DFT results

## solid Pr(C13H23)3 (C13H23 has SMILES C=C(C=C([CH2-])C(C)(C)C)C(C)(C)C), molecular crystal, space group P-1, 2 formula units per primitive cell
rev-vdW-DF2 results
mean Pr-C bond length: 2.860 Å
shortest intermolecular H-H contact: 2.21 Å
shortest intermolecular C-H contact: 2.83 Å
shortest intermolecular C-C contact: 3.62 Å